Computed values

compound, space group, system, theory, remark, result
Sc2AsTe(11-20) surface, P63/mmc, 9.8 Å thick layer, DFT-r2SCAN, -, mean distance to the nearest neighbour 2.693 Å; distance between the film's outermost nuclei 8.505 Å; shortest distance between two atoms 2.588 Å
ordered Nb2CSi0.5Sn0.5, P-6m2, "Si_C^{×}, pure-element reservoirs, 32-atom supercell", MS-B86bl, doubtful: it includes the strain energy of another functional's geometry, defect formation energy 2.55 eV
SnGa2Te(110) surface, I-42d, 13.1 Å thick layer, DFT-HSE06, -, ionization energy 4.75 eV
SbSeCl, C2/m, -, r2SCAN+D3(BJ), -, energy of formation -0.63 eV/atom